Relaxed structures from a DFT study of F on C's site next to vanadium (V, which isn't a vacancy) on Si's site in SiC (P63mc)

They can include metastable forms and reference structures, such as a clean host or a free molecule. Learned potentials proposed many of the starting structures, and made any amorphous part.

A periodic cell (C199FSi199V, net moment 2 μB), relaxed in DD-r2SCAN (15.1% exact exchange):
400
Lattice="15.3472 0 0 -7.6736 13.2911 0 0 0 20.0951" pbc="T T T"
Si 12.273 0.003 -0.002
Si 7.672 2.661 -0.002
Si 10.74 2.66 -0.001
Si 13.808 2.661 -0.002
Si -0.003 5.318 -0.001
Si 3.068 5.318 -0.001
Si 6.138 5.317 -0.001
Si 9.205 5.316 -0.002
Si 1.533 7.975 -0.001
Si 4.602 7.975 -0.001
Si 3.066 10.635 -0.001
C 3.048 0.02 1.845
C 6.149 0.014 1.849
C 10.736 7.959 1.849
C 9.18 10.642 1.845
C 9.204 0.002 1.882
C 12.271 0.003 1.882
C 15.337 0.006 1.874
C 1.524 2.668 1.874
C 4.604 2.662 1.877
C 7.672 2.661 1.884
C 10.739 2.661 1.884
C 13.806 2.663 1.882
C -0.005 5.322 1.883
C 3.067 5.318 1.882
C 6.138 5.317 1.883
C 9.205 5.317 1.884
C 12.274 5.319 1.882
C -1.538 7.973 1.873
C 1.531 7.977 1.884
C 4.601 7.976 1.882
C 7.67 7.973 1.877
C -3.082 10.64 1.869
C -0.001 10.637 1.873
C 3.062 10.635 1.883
C 6.126 10.637 1.874
Si -4.655 9.727 2.426
Si -3.078 12.459 2.426
Si -0.006 1.777 2.509
Si 3.06 1.789 2.495
Si 6.137 1.775 2.51
Si 9.205 1.774 2.513
Si 12.273 1.775 2.512
Si -1.539 4.434 2.512
Si 1.53 4.437 2.51
Si 4.603 4.433 2.511
Si 7.672 4.431 2.515
Si 10.74 4.432 2.513
Si -3.075 7.091 2.503
Si -0.002 7.091 2.512
Si 3.068 7.089 2.512
Si 6.136 7.089 2.511
Si 9.205 7.088 2.51
Si -1.525 9.741 2.47
Si 1.531 9.748 2.512
Si 4.596 9.748 2.51
Si 7.654 9.747 2.495
Si -6.15 12.411 2.491
Si -0.005 12.409 2.503
Si 3.065 12.407 2.512
Si 6.132 12.408 2.509
C -4.665 9.729 4.282
C -3.084 12.466 4.282
C -0.006 1.778 4.398
C 3.059 1.796 4.377
C 6.135 1.761 4.408
C 9.205 1.771 4.403
C 12.274 1.775 4.402
C -1.538 4.437 4.402
C 1.529 4.442 4.399
C 4.605 4.431 4.401
C 7.675 4.429 4.406
C 10.743 4.434 4.404
C -3.071 7.097 4.397
C -0.009 7.102 4.405
C 3.068 7.089 4.401
C 6.139 7.087 4.401
C 9.216 7.097 4.408
C 1.519 9.748 4.405
C 4.592 9.746 4.399
C 7.648 9.744 4.377
C -1.557 9.759 4.379
C -6.148 12.41 4.381
C -0.008 12.402 4.397
C 3.062 12.405 4.402
C 6.131 12.407 4.398
Si -3.135 10.671 4.588
Si 3.052 0.03 4.996
Si 12.272 0.002 5.024
Si 15.34 0.004 5.021
Si 1.527 2.67 5.021
Si 4.601 2.658 5.022
Si 7.67 2.653 5.027
Si 10.74 2.66 5.024
Si 13.808 2.662 5.024
Si -3.071 5.322 5.024
Si -0.004 5.324 5.026
Si 3.07 5.316 5.023
Si 6.14 5.316 5.025
Si 9.211 5.323 5.027
Si -4.592 7.999 5.017
Si -1.547 7.982 5.029
Si 1.535 7.975 5.026
Si 4.604 7.974 5.023
Si 7.672 7.978 5.022
Si -0.012 10.64 5.029
Si 3.061 10.633 5.026
Si 6.125 10.634 5.021
Si 9.173 10.633 4.996
Si -1.55 13.269 5.017
Si 1.529 13.289 5.024
F -3.459 10.858 6.179
C 12.269 0.002 6.907
C 15.338 0.006 6.903
C 3.056 0.103 6.858
C 7.666 2.638 6.91
C 1.522 2.678 6.905
C 4.616 2.658 6.906
C 10.741 2.66 6.907
C 13.807 2.665 6.907
C -3.064 5.33 6.909
C 0.004 5.32 6.909
C 3.078 5.31 6.907
C 6.146 5.312 6.908
C 9.223 5.333 6.91
C -1.499 7.969 6.915
C 1.557 7.962 6.91
C 4.614 7.97 6.907
C 7.68 7.965 6.906
C -4.538 8.066 6.917
C 0.022 10.605 6.915
C 3.068 10.628 6.909
C 6.115 10.634 6.905
C 9.113 10.593 6.858
C -1.581 13.189 6.917
C 1.526 13.28 6.909
Si 7.65 0.845 7.54
Si 1.53 0.901 7.524
Si 4.593 0.876 7.532
Si 10.736 0.886 7.537
Si 13.807 0.889 7.534
Si 3.072 3.538 7.534
Si 6.14 3.541 7.537
Si 9.209 3.544 7.538
Si -0.003 3.551 7.536
Si 12.274 3.551 7.537
Si -1.524 6.201 7.543
Si 1.546 6.193 7.538
Si 4.612 6.198 7.536
Si 7.677 6.203 7.537
Si 10.767 6.243 7.54
Si 0.037 8.84 7.547
Si 3.083 8.856 7.538
Si 6.146 8.861 7.534
Si 9.211 8.876 7.532
Si 1.542 11.51 7.543
Si 4.597 11.519 7.536
Si 7.659 11.516 7.524
V -4.612 11.523 7.583
Si -2.938 8.896 7.669
Si -1.5 11.387 7.669
C 1.542 0.882 9.424
C 4.609 0.879 9.431
C 7.672 0.878 9.429
C 10.742 0.885 9.427
C 13.813 0.886 9.424
C 0.003 3.542 9.427
C 3.074 3.539 9.426
C 6.142 3.541 9.427
C 9.21 3.544 9.426
C 12.279 3.546 9.427
C -1.525 6.199 9.434
C 1.543 6.197 9.429
C 4.61 6.199 9.426
C 7.678 6.202 9.427
C 10.749 6.208 9.429
C 0.012 8.854 9.441
C 3.078 8.857 9.429
C 6.145 8.859 9.426
C 9.217 8.86 9.431
C 1.543 11.512 9.434
C 4.608 11.518 9.427
C 7.68 11.515 9.424
C -3.047 8.837 9.521
C -1.503 11.511 9.521
C -4.582 11.506 9.572
Si 12.28 -0.001 10.046
Si -1.533 2.657 10.046
Si 1.539 2.652 10.046
Si 4.608 2.652 10.048
Si 7.675 2.655 10.045
Si 10.744 2.658 10.047
Si 3.077 5.31 10.048
Si 6.144 5.314 10.047
Si 9.212 5.317 10.045
Si 4.613 7.971 10.048
Si 7.681 7.975 10.048
Si 6.146 10.632 10.046
Si -7.668 13.288 10.042
Si 6.144 0.002 10.072
Si -3.065 5.318 10.05
Si 0.008 5.31 10.052
Si -1.51 7.958 10.089
Si 1.548 7.967 10.055
Si 10.743 7.969 10.073
Si -6.133 10.628 10.072
Si -3.057 10.625 10.117
Si 0.026 10.62 10.089
Si 3.079 10.629 10.051
Si -4.597 13.288 10.072
Si 1.536 13.286 10.05
C 12.279 -0.001 11.931
C -1.533 2.657 11.931
C 1.538 2.657 11.932
C 4.607 2.657 11.934
C 7.676 2.655 11.931
C 10.745 2.657 11.931
C -3.066 5.316 11.934
C 0.006 5.314 11.936
C 3.075 5.313 11.932
C 6.143 5.314 11.931
C 9.212 5.316 11.931
C 1.544 7.969 11.94
C 4.61 7.972 11.932
C 7.676 7.972 11.934
C 3.075 10.629 11.936
C 6.141 10.631 11.932
C -7.671 13.29 11.93
C 1.536 13.288 11.934
C 3.072 0.01 11.957
C 6.141 0.002 11.952
C -1.518 7.967 11.962
C 10.742 7.972 11.952
C -3.055 10.624 11.988
C 0.015 10.623 11.962
C 9.201 10.626 11.957
Si 0.003 1.771 12.557
Si 3.072 1.776 12.57
Si 6.141 1.774 12.567
Si 9.21 1.771 12.559
Si 12.28 1.771 12.558
Si -1.531 4.429 12.56
Si 1.539 4.427 12.561
Si 4.609 4.428 12.56
Si 7.677 4.428 12.557
Si 10.745 4.429 12.559
Si -3.066 7.086 12.571
Si 0.013 7.081 12.575
Si 3.077 7.084 12.563
Si 6.143 7.086 12.56
Si 9.208 7.086 12.567
Si -4.604 9.745 12.581
Si -1.523 9.74 12.591
Si 1.547 9.74 12.575
Si 4.609 9.744 12.561
Si 7.672 9.743 12.57
Si -6.138 12.404 12.566
Si -3.068 12.406 12.581
Si 0.004 12.403 12.571
Si 3.073 12.403 12.56
Si 6.142 12.403 12.557
C 0.001 1.773 14.448
C 9.21 1.771 14.45
C 12.279 1.772 14.449
C 7.675 4.43 14.448
C 10.744 4.43 14.45
C 6.139 12.404 14.448
C 3.071 1.777 14.457
C 6.14 1.775 14.455
C -1.532 4.43 14.45
C 1.537 4.43 14.451
C 4.606 4.431 14.45
C -3.067 7.087 14.458
C 0.007 7.085 14.461
C 3.073 7.086 14.453
C 6.14 7.087 14.45
C 9.207 7.086 14.455
C -4.605 9.745 14.465
C -1.527 9.743 14.472
C 1.541 9.743 14.461
C 4.606 9.745 14.451
C 7.67 9.743 14.457
C -6.14 12.405 14.455
C -3.068 12.407 14.465
C 0.002 12.404 14.458
C 3.071 12.403 14.45
Si -0.001 0.001 15.068
Si 3.068 0.003 15.073
Si 6.141 0.002 15.075
Si 9.211 0 15.071
Si 12.279 0 15.069
Si -1.534 2.658 15.069
Si 1.535 2.66 15.071
Si 4.605 2.661 15.073
Si 7.675 2.659 15.07
Si 10.744 2.658 15.069
Si -3.068 5.314 15.071
Si 0.003 5.314 15.074
Si 3.072 5.315 15.071
Si 6.14 5.316 15.07
Si 9.208 5.314 15.07
Si -1.53 7.97 15.079
Si 1.541 7.971 15.078
Si 4.606 7.973 15.071
Si 7.672 7.972 15.073
Si 10.743 7.972 15.075
Si -3.068 10.632 15.077
Si 0.006 10.631 15.079
Si 3.073 10.632 15.074
Si 6.138 10.632 15.071
Si 9.205 10.632 15.073
C 15.343 0.003 16.95
C 3.066 0.003 16.954
C 6.14 0.002 16.956
C 9.21 0.001 16.954
C 12.276 0.001 16.953
C -1.536 2.659 16.953
C 1.532 2.662 16.953
C 4.604 2.661 16.955
C 7.674 2.66 16.953
C 10.742 2.659 16.954
C -3.069 5.315 16.954
C 0 5.316 16.957
C 3.069 5.317 16.956
C 6.139 5.317 16.954
C 9.207 5.315 16.953
C -1.534 7.972 16.96
C 1.536 7.974 16.96
C 4.604 7.975 16.956
C 7.671 7.973 16.955
C 10.742 7.972 16.956
C -3.07 10.633 16.957
C 0.003 10.633 16.96
C 3.07 10.633 16.957
C 6.135 10.633 16.953
C 9.204 10.634 16.954
Si 1.528 0.89 17.575
Si 4.603 0.89 17.577
Si 7.677 0.89 17.578
Si 10.743 0.887 17.582
Si 13.809 0.888 17.58
Si -0.003 3.545 17.582
Si 3.068 3.545 17.582
Si 6.139 3.546 17.582
Si 9.208 3.545 17.583
Si 12.276 3.544 17.582
Si -1.536 6.2 17.583
Si 1.535 6.202 17.585
Si 4.604 6.203 17.583
Si 7.673 6.202 17.582
Si 10.742 6.198 17.578
Si -3.07 8.86 17.579
Si 0.001 8.86 17.584
Si 3.07 8.861 17.585
Si 6.137 8.861 17.582
Si 9.205 8.86 17.577
Si -4.607 11.521 17.575
Si -1.534 11.52 17.579
Si 1.536 11.521 17.583
Si 4.602 11.521 17.582
Si 7.667 11.523 17.575
C 1.523 0.893 19.46
C 4.602 0.89 19.463
C 7.678 0.892 19.464
C 10.741 0.889 19.473
C 13.805 0.89 19.47
C -0.006 3.548 19.471
C 3.067 3.546 19.472
C 6.138 3.546 19.471
C 9.206 3.545 19.474
C 12.274 3.545 19.473
C -1.538 6.202 19.472
C 1.533 6.203 19.475
C 4.603 6.203 19.473
C 7.672 6.202 19.471
C 10.74 6.196 19.464
C -3.072 8.86 19.467
C -0.001 8.861 19.472
C 3.068 8.862 19.475
C 6.136 8.862 19.472
C 9.203 8.861 19.463
C -4.611 11.523 19.462
C -1.536 11.522 19.467
C 1.534 11.522 19.472
C 4.598 11.522 19.471
C 7.661 11.526 19.46
Si 3.056 0.011 20.067
Si 6.144 0.009 20.07
Si 9.207 0.003 20.092
Si 15.338 0.005 20.086
Si 1.528 2.663 20.088
Si 4.603 2.661 20.089
Si 12.274 5.316 20.092
Si -1.537 7.973 20.083
Si 7.67 7.974 20.089
Si 10.738 7.965 20.07
Si -3.074 10.636 20.072
Si 0 10.636 20.083
Si 6.131 10.636 20.088
Si 9.193 10.639 20.067

A periodic cell (C199FSi199V, charge -1, net moment 3 μB), relaxed in DD-r2SCAN (15.1% exact exchange):
400
Lattice="15.3472 0 0 -7.6736 13.2911 0 0 0 20.0951" pbc="T T T"
Si 12.274 0.003 -0.001
Si 10.741 2.66 0
Si 13.808 2.66 -0.001
Si -0.004 5.318 0
Si 3.066 5.319 0.002
Si 6.136 5.318 0
Si 1.531 7.977 0.001
Si 4.601 7.976 0.002
Si 3.067 10.636 0
C 3.047 0.021 1.841
C 6.15 0.018 1.844
C 10.733 7.956 1.844
C 9.179 10.642 1.841
C 9.205 0.004 1.88
C 12.272 0.003 1.882
C 15.339 0.005 1.874
C 1.525 2.667 1.875
C 4.602 2.664 1.876
C 7.672 2.663 1.882
C 10.739 2.66 1.883
C 13.807 2.661 1.882
C -0.006 5.321 1.884
C 3.064 5.321 1.884
C 6.134 5.319 1.883
C 9.203 5.316 1.882
C 12.273 5.317 1.88
C -1.539 7.963 1.855
C 1.527 7.979 1.886
C 4.598 7.977 1.884
C 7.667 7.974 1.876
C -3.08 10.639 1.871
C 0.008 10.642 1.855
C 3.063 10.636 1.884
C 6.126 10.637 1.875
Si -4.663 9.722 2.424
Si -1.505 9.73 2.439
Si -3.077 12.468 2.424
Si -0.005 1.775 2.512
Si 3.06 1.787 2.502
Si 6.136 1.781 2.509
Si 9.204 1.776 2.514
Si 12.274 1.774 2.514
Si -1.54 4.433 2.514
Si 1.528 4.435 2.515
Si 4.599 4.435 2.514
Si 7.669 4.433 2.515
Si 10.738 4.432 2.514
Si -3.077 7.09 2.5
Si -0.007 7.091 2.515
Si 3.063 7.092 2.517
Si 6.133 7.091 2.514
Si 9.2 7.087 2.509
Si 7.656 9.747 2.502
Si 1.529 9.752 2.515
Si 4.596 9.75 2.515
Si -6.147 12.41 2.497
Si -0.005 12.411 2.5
Si 3.065 12.409 2.514
Si 6.134 12.408 2.512
C -4.662 9.723 4.276
C -1.527 9.742 4.31
C -3.078 12.467 4.276
C -0.004 1.775 4.399
C 3.062 1.789 4.379
C 6.134 1.772 4.402
C 9.204 1.774 4.403
C 12.274 1.774 4.402
C -1.541 4.435 4.403
C 1.525 4.44 4.402
C 4.598 4.436 4.401
C 7.669 4.433 4.403
C 10.739 4.433 4.403
C -3.077 7.095 4.392
C -0.02 7.103 4.409
C 3.057 7.096 4.405
C 6.131 7.091 4.401
C 9.206 7.093 4.402
C 7.655 9.745 4.379
C 1.512 9.757 4.409
C 4.591 9.751 4.402
C -6.143 12.407 4.38
C -0.009 12.409 4.392
C 3.063 12.408 4.403
C 6.134 12.407 4.399
Si -3.104 10.653 4.492
Si 3.059 0.016 5.019
Si 9.201 0.002 5.026
Si 12.276 0.001 5.025
Si -1.536 2.66 5.025
Si 1.532 2.664 5.026
Si 4.597 2.661 5.028
Si 7.668 2.66 5.028
Si 10.74 2.66 5.026
Si -0.01 5.326 5.029
Si 3.062 5.321 5.026
Si 6.133 5.32 5.027
Si 9.204 5.321 5.028
Si 12.273 5.322 5.026
Si -4.604 7.987 5.02
Si -1.562 7.995 5.029
Si 1.519 7.984 5.032
Si 4.596 7.979 5.026
Si 7.668 7.98 5.028
Si -0.031 10.647 5.029
Si 3.057 10.637 5.029
Si 6.133 10.633 5.026
Si 9.189 10.634 5.019
Si -7.671 13.29 5.024
Si -1.545 13.285 5.02
F -3.192 10.703 6.09
C 9.203 -0.001 6.91
C 12.278 0 6.907
C 3.092 0.058 6.863
C -1.535 2.658 6.907
C 1.529 2.666 6.907
C 4.614 2.672 6.909
C 7.674 2.66 6.91
C 10.743 2.658 6.909
C -3.071 5.322 6.91
C -0.011 5.33 6.911
C 3.064 5.322 6.909
C 6.137 5.318 6.909
C 9.207 5.316 6.91
C -4.597 7.985 6.908
C -1.568 8.018 6.924
C 1.52 7.983 6.915
C 4.597 7.977 6.909
C 7.667 7.959 6.909
C -0.054 10.64 6.924
C 3.052 10.635 6.911
C 6.129 10.634 6.907
C 9.169 10.584 6.863
C -7.665 13.286 6.902
C -1.54 13.28 6.908
Si 1.57 0.862 7.518
Si 4.59 0.875 7.528
Si 7.663 0.881 7.535
Si 10.743 0.883 7.536
Si 13.825 0.879 7.532
Si 0.001 3.547 7.535
Si 3.071 3.542 7.532
Si 6.137 3.548 7.536
Si 9.208 3.545 7.537
Si 12.28 3.546 7.536
Si -1.547 6.226 7.541
Si 1.529 6.208 7.538
Si 4.602 6.204 7.535
Si 7.67 6.203 7.536
Si 10.743 6.214 7.535
Si 3.062 8.863 7.538
Si 6.142 8.861 7.532
Si 9.21 8.879 7.528
Si 1.508 11.518 7.541
Si 4.602 11.516 7.535
Si 7.712 11.5 7.518
Si -0.02 8.872 7.553
V -4.325 11.358 7.557
Si -3.095 8.881 7.706
Si -1.565 11.531 7.706
C 1.555 0.874 9.421
C 4.618 0.883 9.432
C 7.678 0.888 9.43
C 10.748 0.883 9.427
C 13.823 0.88 9.424
C 0.007 3.538 9.426
C 3.075 3.542 9.426
C 6.142 3.545 9.428
C 9.212 3.542 9.428
C 12.283 3.542 9.427
C -1.527 6.197 9.434
C 1.538 6.201 9.43
C 4.606 6.201 9.427
C 7.675 6.199 9.428
C 10.744 6.197 9.43
C 0 8.861 9.449
C 3.072 8.859 9.43
C 6.144 8.857 9.426
C 9.218 8.851 9.432
C 1.543 11.515 9.434
C 4.613 11.516 9.426
C 7.694 11.508 9.421
C -3.054 8.81 9.561
C -4.568 11.498 9.57
C -1.483 11.531 9.561
Si 1.545 2.643 10.039
Si -1.527 2.652 10.042
Si 4.609 2.65 10.045
Si 7.676 2.658 10.046
Si 10.747 2.656 10.045
Si -3.067 5.315 10.048
Si 0.006 5.308 10.047
Si 3.073 5.312 10.045
Si 6.142 5.315 10.046
Si 9.209 5.314 10.046
Si 4.61 7.974 10.045
Si 7.683 7.975 10.045
Si 3.08 10.632 10.047
Si 6.157 10.632 10.039
Si -7.654 13.28 10.034
Si 1.537 13.289 10.048
Si 4.613 13.288 10.042
Si 6.15 0.013 10.086
Si -1.518 7.953 10.098
Si 1.538 7.973 10.053
Si 10.737 7.959 10.086
Si -6.107 10.626 10.057
Si -3.053 10.623 10.112
Si 0.028 10.629 10.098
Si -4.582 13.267 10.057
C -1.53 2.655 11.929
C 1.54 2.655 11.93
C 4.608 2.659 11.936
C 7.676 2.658 11.934
C 10.746 2.656 11.931
C -3.066 5.314 11.935
C 0.006 5.312 11.935
C 3.073 5.314 11.932
C 6.141 5.315 11.933
C 9.21 5.314 11.934
C 1.543 7.97 11.941
C 4.608 7.972 11.932
C 7.675 7.971 11.936
C 3.076 10.63 11.935
C 6.145 10.63 11.93
C -7.666 13.287 11.927
C 1.538 13.289 11.935
C 4.609 13.289 11.929
C 3.077 0.009 11.955
C 6.144 0.01 11.965
C -1.515 7.963 11.973
C 10.737 7.966 11.965
C -3.05 10.621 11.996
C 0.02 10.622 11.973
C 9.205 10.622 11.955
Si 0.006 1.767 12.553
Si 3.074 1.771 12.565
Si 6.14 1.777 12.571
Si 9.211 1.771 12.558
Si 12.282 1.77 12.556
Si -1.53 4.427 12.558
Si 1.54 4.424 12.557
Si 4.607 4.428 12.558
Si 7.676 4.429 12.558
Si 10.745 4.429 12.558
Si -3.066 7.085 12.573
Si 0.013 7.08 12.577
Si 3.076 7.085 12.56
Si 6.142 7.087 12.558
Si 9.205 7.085 12.571
Si -4.602 9.745 12.579
Si -1.521 9.739 12.593
Si 1.549 9.74 12.577
Si 4.612 9.746 12.557
Si 7.677 9.744 12.565
Si -6.131 12.4 12.56
Si -3.067 12.404 12.579
Si 0.005 12.403 12.573
Si 3.075 12.403 12.558
Si 6.147 12.402 12.553
C 0.002 1.771 14.447
C 12.28 1.771 14.448
C -1.532 4.429 14.45
C 1.538 4.429 14.449
C 4.607 9.745 14.449
C 3.072 12.403 14.45
C 6.141 12.403 14.447
C 3.072 1.777 14.457
C 6.141 1.777 14.46
C 9.21 1.772 14.45
C 4.606 4.431 14.451
C 7.674 4.43 14.45
C 10.744 4.429 14.45
C -3.067 7.085 14.461
C 0.009 7.083 14.464
C 3.074 7.086 14.452
C 6.139 7.087 14.451
C 9.205 7.085 14.46
C -4.604 9.743 14.468
C -1.525 9.741 14.477
C 1.544 9.742 14.464
C 7.671 9.743 14.457
C -6.138 12.404 14.454
C -3.066 12.407 14.468
C 0.004 12.404 14.461
Si 0.001 -0.001 15.065
Si 3.07 0.002 15.071
Si 6.141 0.002 15.074
Si 9.212 0 15.07
Si -1.532 2.656 15.067
Si 1.536 2.659 15.068
Si 4.605 2.661 15.073
Si 7.675 2.66 15.071
Si 10.745 2.657 15.068
Si -3.067 5.313 15.07
Si 0.005 5.312 15.072
Si 3.071 5.315 15.07
Si 6.139 5.316 15.069
Si 9.208 5.314 15.071
Si -1.529 7.969 15.079
Si 1.542 7.97 15.078
Si 4.606 7.974 15.07
Si 7.671 7.973 15.073
Si 10.742 7.972 15.074
Si -3.067 10.631 15.075
Si 0.008 10.631 15.079
Si 3.076 10.631 15.072
Si 6.139 10.631 15.068
Si 9.207 10.632 15.071
Si 4.607 13.29 15.067
C 15.343 0.002 16.948
C 3.067 0.003 16.954
C 6.141 0.003 16.957
C 9.212 0.002 16.953
C 12.277 0.001 16.952
C -1.535 2.658 16.952
C 1.532 2.661 16.953
C 4.604 2.662 16.956
C 7.675 2.661 16.954
C 10.743 2.658 16.954
C 0.001 5.314 16.956
C 3.069 5.317 16.956
C 6.138 5.317 16.955
C 9.207 5.314 16.954
C 12.278 5.313 16.953
C -1.534 7.971 16.96
C 1.537 7.973 16.96
C 4.603 7.975 16.956
C 7.67 7.973 16.956
C 10.741 7.971 16.957
C -3.07 10.633 16.957
C 0.004 10.634 16.96
C 3.072 10.633 16.956
C 6.135 10.633 16.953
C 9.204 10.634 16.954
Si 1.529 0.89 17.574
Si 4.603 0.89 17.577
Si 7.678 0.89 17.577
Si 10.744 0.887 17.582
Si 13.811 0.887 17.58
Si -0.002 3.544 17.582
Si 3.068 3.546 17.582
Si 6.139 3.546 17.582
Si 9.209 3.544 17.583
Si 12.277 3.543 17.582
Si -1.535 6.198 17.58
Si 1.534 6.202 17.586
Si 4.603 6.203 17.584
Si 7.672 6.202 17.582
Si 10.742 6.197 17.577
Si -3.071 8.86 17.577
Si 0.002 8.86 17.582
Si 3.07 8.862 17.586
Si 6.137 8.862 17.582
Si 9.204 8.86 17.577
Si -4.607 11.521 17.574
Si -1.534 11.52 17.577
Si 1.539 11.522 17.58
Si 4.603 11.521 17.582
Si 7.668 11.522 17.574
C 1.523 0.894 19.459
C 4.601 0.892 19.462
C 7.679 0.893 19.462
C 10.742 0.889 19.472
C 13.806 0.89 19.47
C -0.006 3.547 19.472
C 3.066 3.547 19.472
C 6.138 3.547 19.471
C 9.207 3.545 19.473
C 12.275 3.544 19.472
C -1.538 6.197 19.466
C 1.531 6.204 19.476
C 4.601 6.204 19.474
C 7.671 6.202 19.471
C 10.74 6.194 19.462
C -3.073 8.86 19.465
C -0.001 8.862 19.468
C 3.066 8.863 19.476
C 6.134 8.863 19.472
C 9.202 8.861 19.462
C -4.611 11.523 19.461
C -1.536 11.523 19.465
C 1.537 11.525 19.466
C 4.599 11.522 19.472
C 7.661 11.526 19.459
Si 3.056 0.011 20.067
Si 6.144 0.011 20.069
Si 9.208 0.005 20.091
Si 15.34 0.004 20.088
Si 1.528 2.663 20.09
Si 4.602 2.662 20.09
Si 7.672 2.662 20.093
Si 9.205 5.316 20.093
Si 12.274 5.314 20.091
Si -1.537 7.968 20.075
Si 7.669 7.974 20.09
Si 10.736 7.964 20.069
Si -3.075 10.636 20.072
Si 0.005 10.639 20.075
Si 6.132 10.636 20.09
Si 9.192 10.639 20.067
